Simulation summary

compound; space group; case; method; remark; result
SrMgLaIn; F-43m, #216; (110)-oriented surface, 5.6 Å thin film; HSE03; -; density of states within about 0.2 eV of the Fermi energy 0.855 states/eV per atom
Ta2Mo; I4/mmm, #139; (110)-oriented surface, 9.1 Å thin film; HSE; -; density of states within about 0.2 eV of the Fermi energy 0.560 states/eV per atom
LaScRhSi2; I-4m2, #119; (100)-oriented surface, 8.3 Å thin film; GGA-PBEsol; -; density of states within about 0.2 eV of the Fermi energy 0.734 states/eV per atom
IrCoGe2; Fm-3m, #225; -; SCAN+rVV10; -; "density of states within about 0.2 eV of the Fermi energy 0.301 states/eV per atom; ⟨vF⟩ 7.956 10⁵ m/s; spin polarisation near the Fermi level 30.66 %; max. atomic spin moment ms 1.597 μB"
Y2GaTe; Cmcm, #63; -; HSE; -; density of states within about 0.2 eV of the Fermi energy 0.492 states/eV per atom
TiTa; P4/nmm; (100) surface, 8.2 Å film; HSE; -; density of states within about 0.2 eV of the Fermi energy 0.932 states/eV per atom
Ti2Ni2CuAl5; P4/mbm, #127; (100)-oriented surface, 8.7 Å thin film; HSE; -; density of states within about 0.2 eV of the Fermi energy 0.424 states/eV per atom
LaZnNiGe2; I-4m2, #119; (100)-oriented surface, 6.2 Å thin film; r²SCAN; doubtful; density of states within about 0.2 eV of the Fermi energy 0.556 states/eV per atom
ScHf5C6; C2/m, #12; (010)-oriented surface, 4.9 Å thin film; r²SCAN+SOC; -; density of states within about 0.2 eV of the Fermi energy 0.448 states/eV per atom
AgAl5; P-3m1; (10-10) surface, 7.4 Å film; mBEEF; doubtful; density of states within about 0.2 eV of the Fermi energy 0.329 states/eV per atom
Co2NiAg; P4mm, #99; (110)-oriented surface, 3.7 Å thin film; r²SCAN; -; "density of states within about 0.2 eV of the Fermi energy 0.939 states/eV per atom; spin polarisation near the Fermi level -69.82 %; max. atomic spin moment ms 2.042 μB"
CoNiSi2; Pmc21, #26; -; r²SCAN+rVV10; -; density of states within about 0.2 eV of the Fermi energy 0.312 states/eV per atom